DFT results

Hf3TiPt18In2 (I4mm) by PET-OMAD-S (machine-learned potential) → shear modulus (VRH average) 92.54 GPa, polycrystalline Young's modulus (Hill) 243.0 GPa, frequency of the highest optical mode at Γ in the computed cell 219.2 cm⁻¹, excess enthalpy over a mechanical mixture of P4/mmm Ti<sub>2</sub>Pt<sub>9</sub>In and P4/mmm Hf<sub>2</sub>Pt<sub>9</sub>In 2.757 meV per atom, ν<sub>H</sub> 0.313, polycrystalline longitudinal elastic wave velocity v<sub>l</sub> 4.216 km s⁻¹